DFT results

Ca2 Rh3 Si1(10-11) slab [R-3m] by RPBE => RPBE adsorption energy of N -0.01 eV
Cu7 Zn16 Zr6 [Fm-3m] by RPBE (remark: −3.16 eV on another face) => RPBE adsorption energy of N -0.77 eV
YZr3N4 [Pm-3m], (100) surface by RPBE => RPBE adsorption energy of N 0.40 eV
Ga3 Zn1 Zr2(31-1) slab [Cm] by RPBE => RPBE adsorption energy of N -0.99 eV
Mn1 Mo1 Zr1(110) slab [Cmcm] by RPBE => RPBE adsorption energy of N -2.15 eV
Al1 Fe1 Si1(110) slab [I4mm] by RPBE => RPBE adsorption energy of N 0.14 eV
Ge1 N2 Y3(10-10) slab [P63/mmc] by RPBE => RPBE adsorption energy of N -0.67 eV
Ag1 Eu1 Mg2(010) slab [Cmcm] by RPBE => RPBE adsorption energy of N -0.74 eV
C14 CeOs2(10-12) slab [P63/mmc], slab: large by RPBE => RPBE adsorption energy of N -1.33 eV, RPBE adsorption energy of O -1.61 eV, RPBE adsorption energy of N relative to that of O 0.28 eV
B5 Ir2 Mo2 Pt1 [Imm2] by RPBE => RPBE adsorption energy of N -0.30 eV
Ge1 Ho1 Nb1(001) slab [P4/nmm] by RPBE => RPBE adsorption energy of N -0.59 eV
rock salt tantalum carbide(100) slab [Fm-3m] by RPBE => RPBE adsorption energy of N 0.35 eV
Sc1 Y1 Zn1(010) slab [Pnma] by RPBE => RPBE adsorption energy of N -2.77 eV
Au1 Ca4 Zn3 [P4/mmm] by RPBE (remark: relaxed again to a volume 8% larger than its try's) => RPBE adsorption energy of N -0.52 eV
B2 Ce1 Os3 [P6/mmm] by RPBE (remark: −1.00 eV and −1.24 eV on other faces) => RPBE adsorption energy of N -1.66 eV
N4 Sc5 Zr1(100) slab [C2/m] by RPBE => RPBE adsorption energy of N -3.36 eV
L11 NiCu(0001) slab by RPBE (remark: relaxed again to a volume 9% larger than its try's) => RPBE adsorption energy of N -0.11 eV
In4 La1 Ni1(112) slab [Cmcm] by RPBE => RPBE adsorption energy of N -0.38 eV
Ge1 N3 Ti4(10-10) slab [P63/mmc] by RPBE => RPBE adsorption energy of N -0.54 eV
Be2 Mo2 Ta1(001) slab [P4/mbm], slab: large by RPBE => RPBE adsorption energy of N -2.50 eV, RPBE adsorption energy of O -2.29 eV, RPBE adsorption energy of N relative to that of O -0.206 eV
Co1 Ge8 Ni7 [P-1] by RPBE (remark: +0.46 eV on another face) => RPBE adsorption energy of N 1.12 eV
CaHf2P3 [P-3m1], (10-12) surface by RPBE => RPBE adsorption energy of N 0.51 eV
As1 Cu1 Li2(11-20) slab [P63/mmc] by RPBE => RPBE adsorption energy of N 1.71 eV
Ag1 Ba1 [Pnma], slab: large by RPBE (remark: relaxed again to a volume 9% larger than its try's) => RPBE adsorption energy of N -0.32 eV